Calculated properties

CuIrS2 (11-20) [R-3m], 7.1-Å-thick slab / r2SCAN / average nearest-neighbor distance ⟨d_NN⟩: 2.182 Å / height difference between the highest and lowest nuclei in the film: 5.158 Å / shortest interatomic distance: 2.128 Å
AgCrTe2 (10-10) [R-3m], 3.4-Å-thick slab / r2SCAN / average nearest-neighbor distance ⟨d_NN⟩: 2.628 Å / height difference between the highest and lowest nuclei in the film: 4.226 Å / shortest interatomic distance: 2.597 Å
Mg2Ir3Zn6, film, in (100) orientation,, approximately 9 Å thick, indexed in the ordered unit cell, with Ca on the outermost Mg sites / PBEsol / average nearest-neighbor distance ⟨d_NN⟩: 2.568 Å / height difference Δz between the highest and lowest atoms: 8.560 Å / separation between a replacement atom and the closest atom in the rest of the thin film: 2.946 Å
9R lithium (0001) [R-3m], 7.4-Å-thick slab / r2SCAN / average nearest-neighbor distance ⟨d_NN⟩: 2.960 Å / height difference between the highest and lowest nuclei in the film: 4.735 Å / shortest interatomic distance: 2.960 Å
La4Pd2Sn5 (110) [C2/m], 12.9-Å-thick slab / r2SCAN / average nearest-neighbor distance ⟨d_NN⟩: 2.894 Å / height difference between the highest and lowest nuclei in the film: 11.72 Å / shortest interatomic distance: 2.698 Å
Pt7Ni2, film, in (11-20) orientation,, approximately 7 Å thick, {211} in cubic notation, with iridium replacing the outermost platinum / PBEsol / average nearest-neighbor distance ⟨d_NN⟩: 2.546 Å / height difference Δz between the highest and lowest atoms: 5.788 Å / separation between a replacement atom and the closest atom in the rest of the thin film: 2.476 Å
Sc5SiTe4 [I4/m], (100) surface, 18.2 Å film / r2SCAN / average nearest-neighbor distance ⟨d_NN⟩: 2.743 Å / height difference between the highest and lowest nuclei in the film: 17.98 Å / shortest interatomic distance: 2.596 Å
YZr3C2S2 [P3m1], (11-20) surface, 8.6 Å film / r2SCAN / average nearest-neighbor distance ⟨d_NN⟩: 2.341 Å / height difference between the highest and lowest nuclei in the film: 7.498 Å / shortest interatomic distance: 2.170 Å